Computed values

| Formula | Symmetry | Functional | Enthalpy of formation [eV per atom] |
|---|---|---|---|
| Sn2AsSe | R-3m | SevenNet-0 (machine-learned potential) | -0.3 |
| ZnZrN2 | I-42d | PET-OMat-S (machine-learned potential) | -0.9 |
| Cu2ScAlCl8 | C2 | r2SCAN+D3(BJ) | -1.6 |
| BeZnTe2 | Pmn21 | PET-OMat-S+D3(BJ) (machine-learned potential) | -0.3 |
| Cu3Ir4Ge2 | P-3m1 | r2SCAN+SOC | 0.0 |
| Sc2NbVO7 | Cm | r2SCAN | -3.2 |
| CaCdCu4O6 | Pmm2 | PBEsol | -1.1 |
| Zr3N4 | C2/m | r2SCAN | -1.8 |